{"formula": "YMn2GeSi", "case": "(100)-oriented film, ca. 8 Å thick, outermost manganese exchanged for iron", "xc": "AM05", "work function [eV]": 3.68}
{"formula": "RhSn4", "sg": "Ccce", "case": "(110) surface, 11.1 Å film", "xc": "r2SCAN", "work function [eV]": 4.28}
{"formula": "V2O3 (vanadium trioxide)", "sg": "#12", "case": "(100) surface, 19.9-Å-thick slab", "expt.": "V2O3 (R-3c): work function = 4.9 eV (photoemission spectroscopy)", "xc": "PBEsol", "work function [eV]": 5.05}
{"formula": "Ni3Sn", "sg": "#139", "case": "(100) surface, 5.6-Å-thick slab", "xc": "r2SCAN", "work function [eV]": 4.61}
{"formula": "VMn2As", "sg": "Fm-3m", "case": "(110) surface, 12.0 Å film", "xc": "PBEsol", "remark": "doubtful", "work function [eV]": 4.51}
{"formula": "MgLaNi2As2", "sg": "#164", "case": "(10-10) surface, 10.7-Å-thick slab", "xc": "PBEsol", "work function [eV]": 4.56}
{"formula": "Y4Rh2Au", "sg": "#166", "case": "(10-11) surface, 4.1-Å-thick slab", "xc": "r2SCAN+SOC", "work function [eV]": 2.36}
{"formula": "Ti5O2", "sg": "#15", "case": "(001) surface, 5.4-Å-thick slab", "xc": "LDA", "work function [eV]": 3.14}
{"formula": "LaCuGa3", "sg": "I4mm", "case": "(100) surface, 4.2 Å film", "xc": "PBEsol", "work function [eV]": 4.08}
{"formula": "Hf2Ti2Se7Te", "sg": "Pm", "case": "sheet, 2 layers", "xc": "rVV10", "work function [eV]": 5.33}
{"formula": "BaRh2In", "sg": "#166", "case": "(11-20) surface, 4.6-Å-thick slab", "xc": "r2SCAN+SOC", "work function [eV]": 3.66}
{"formula": "Ca2RuGa3", "sg": "#194", "case": "(10-10) surface, 14.2-Å-thick slab", "xc": "MS-B86bl", "work function [eV]": 2.52}
{"formula": "Hf3P", "sg": "#82", "case": "(110) surface, 15.0-Å-thick slab", "xc": "PBEsol", "work function [eV]": 3.41}
{"formula": "Zr2NiCu", "sg": "#11", "case": "(010) surface, 8.3-Å-thick slab", "xc": "HSEsol+SOC", "work function [eV]": 3.87}
{"formula": "TiFe2Al5", "sg": "#139", "case": "(100) surface, 3.9-Å-thick slab", "xc": "PBEsol", "work function [eV]": 4.41}
{"formula": "La5YAg4", "sg": "#123", "case": "(110) surface, 5.3-Å-thick slab", "xc": "HSE06", "work function [eV]": 2.75}